Sr6AuAs2N (P21/c) by r2SCAN+rVV10 -> electric field gradient (EFG) Vzz at gold nuclei -48.5 ×10²¹ V/m², (Vxx − Vyy)/Vzz at the Au site 0.17, absolute value of eQV_zz/h at the gold nucleus 641 MHz, maximum gold nuclear quadrupole resonance (NQR) frequency 322 MHz
Bi2NiOsO8 (bismuth nickel osmium oxide) (P-1) by r2SCAN+U -> electric field gradient (EFG) Vzz at osmium nuclei 16.7 ×10²¹ V/m², (Vxx − Vyy)/Vzz at the Os site 0.44, absolute value of eQV_zz/h at the osmium nucleus 347 MHz, maximum osmium nuclear quadrupole resonance (NQR) frequency 179 MHz
AuInBi intermetallic (C2/m) by r2SCAN+rVV10 -> electric field gradient (EFG) Vzz at gold nuclei 10.9 ×10²¹ V/m², (Vxx − Vyy)/Vzz at the Au site 0.02, absolute value of eQV_zz/h at the gold nucleus 144 MHz, maximum gold nuclear quadrupole resonance (NQR) frequency 71.8 MHz
CsCeHgBr6 (P312) by r2SCAN+rVV10 -> electric field gradient (EFG) Vzz at mercury nuclei -2.60 ×10²¹ V/m², (Vxx − Vyy)/Vzz at the Hg site 0.00